Calculated properties

When a Zn atom (neighbours O at 1.92, 2.01 and 2.03 Å; nearest metal Zn at 2.80 Å; 1.88 Å from the defect) at an O vacancy with one H 2.9 Å away (charge 0; as H on metal; the missing O was bonded to 1 Ga and 3 Zn; the metals nearest to the vacant site are Zn at 1.7 Å, Zn at 1.9 Å, Ga at 3.4 Å, Zn at 3.4 Å and Ga at 3.6 Å) in amorphous oxide of Ga and Zn in the atomic ratio 1:2 is calculated with r2SCAN meta-GGA (remark: not checked against measurements; a learned potential made the glass; the isotropic part lacks core polarization; this form is never the stable one in HSE06), the isotropic ⁶⁷Zn hyperfine coupling is 299 MHz, the principal ⁶⁷Zn hyperfine value (smallest in size) is 291 MHz, the principal ⁶⁷Zn hyperfine value (middle in size) is 292 MHz and the principal ⁶⁷Zn hyperfine value (largest in size) is 316 MHz.
We ran PBEsol on HSE06 geometries on the complex formed by a C-on-Si antisite and a vanadium-on-Si substitution in 4H-SiC (4H polytype, charge 0, spin 1/2, on the quasi-cubic site of Si and the quasi-cubic site of Si, about C1 symmetry, nucleus: C with 1 C at 1.62 Å, 2 Si at 1.93 to 1.94 Å and 1 V at 1.99 Å, 1.99 Å from the atom with the most spin) and found that its isotropic ¹³C hyperfine coupling a is -14.2 MHz, its axial ¹³C hyperfine coupling b (A∥ = a + 2b) is -0.35 MHz and its net spin on the atom (in its Voronoi cell) is -0.007 electrons.
When a Ga dangling bond with N_3 back-bonding and an added F, near the Si₃N₄/Al₀.₂₅Ga₀.₇₅N interface on the polar faces (depth 0.6 Å in Al₀.₂₅Ga₀.₇₅N from interface 1 between metal-polar (0001) Al₀.₂₅Ga₀.₇₅N and Si₃N₄) is calculated with HSE06 hybrid DFT (remark: one site in one model; the passivant also bonds to other atoms), the net spin moment (charge state 0) is 0.00 μB, the length of the F atom's shortest bond, to Si (charge state 0) is 1.828 Å and the intrinsic atomic orbital (IAO) charge of the F atom (charge state 0) is -0.48 e.
When the reaction CCF3* → CCF2* + F* on Ir(100) is calculated with rev-vdW-DF2, the C-F distance in the transition state (breaking bond) is 2.10 Å, the magnitude of the transition state's imaginary frequency (rigid slab) is 230 cm-1, the net Bader charge on the adsorbate in the transition state is -0.76 e and the zero-point correction to the forward barrier is -0.05 eV.
We ran r2SCAN meta-GGA on the polar Pca2₁ phase of HfO₂ with 12.5 cat.% La and 6.25 cat.% Mo (zero stress, single Hf₂₆La₄Mo₂O₆₄ SQS, single domain, axis 1 ∥ long axis, axis 3 ∥ P (fluorite reference)) (remark: not checked against measurements) and found that its piezoelectric constant e33 is -1.76 C/m², its piezoelectric constant e31 is -2.84 C/m², its piezoelectric constant e32 is -1.45 C/m², its piezoelectric constant e15 is -0.36 C/m² and its piezoelectric constant e24 is 0.53 C/m².
We ran HISS on a V_O–H complex near the Al₂O₃/In₀.₅Ga₀.₅As(110) interface (0.3 Å from Al₂O₃/In₀.₅Ga₀.₅As interface 1 on the upper (110) face of In₀.₅Ga₀.₅As, within the amorphous Al₂O₃) (remark: one site in one model; includes a wider rearrangement of the stack; the passivant doesn't stay bonded at the defect; its depth differs with its charge; not checked against measurements) and found that its binding energy (positive if bound) relative to a free H atom (Fermi level at mid-gap of In0.5Ga0.5As) is 2.76 eV and its binding energy (positive if bound) relative to a free H atom (Fermi level at the CBM of In0.5Ga0.5As) is 2.34 eV.
We ran binary-encounter-Bethe (BEB) theory on G0W0 levels//ωB97X-D3(BJ) on gaseous nBuOH (name: 1-butanol) (remark: not checked against measurements) and found that its electron-impact ionization rate coefficient (Maxwellian electrons, kT = 2 eV) is 1.9e-16 m³/s, its electron-impact ionization rate coefficient (Maxwellian electrons, kT = 3 eV) is 1.9e-15 m³/s, its electron-impact ionization rate coefficient (Maxwellian electrons, kT = 5 eV) is 1.5e-14 m³/s and its electron-impact ionization rate coefficient (Maxwellian electrons, kT = 10 eV) is 8.7e-14 m³/s.
When PtAl₂ [#225] (CaF2-type, tensile loading along [100] at a fixed hydrostatic tensile stress of 2 GPa, remaining stresses relaxed, σ and ε referenced to the hydrostatic state) is calculated with r2SCAN meta-GGA (remark: past the first instability in r2SCAN), the true tensile stress (at 55% tensile strain) is 36.7 GPa, the true tensile stress (at 57.5% tensile strain) is 36.4 GPa and the true tensile stress (at 60% tensile strain) is 35.9 GPa.
We ran PBE0-D3(BJ)//ωB97X-D3(BJ) on the gas-phase ion-pair formation e⁻ + Mo(CO)5(NMe3) → Mo(CO)4(NMe3)⁻ + CO⁺ + e⁻ (remark: not checked against measurements) and found that its thermochemical threshold energy at 0 K is 14.41 eV.
We ran rev-vdW-DF2 on AlH adsorbed on the Al/Cu-terminated (001) surface of η2-CuAl, indexed with b < c < a (remark: this method missed its lab check) and found that its formation energy (against Al(s) and H2(g)) is -0.24 eV.
We ran rev-vdW-DF2 on IPA adsorbed on bare Al(111) (adsorbed as the whole molecule, 0.91 per square nanometre) (remark: the same calculation in r2SCAN+rVV10 missed its lab check) and found that its adsorption energy (negative if bound) is -0.64 eV.
When In in place of one Ti atom 4.2 Å below the TiN(100) surface is calculated with rev-vdW-DF2 (remark: this method missed its lab check on pure metals), the substitution energy (In taken from gaseous InH3 minus 3/2 H2, Ti returned to solid Ti) is 4.18 eV.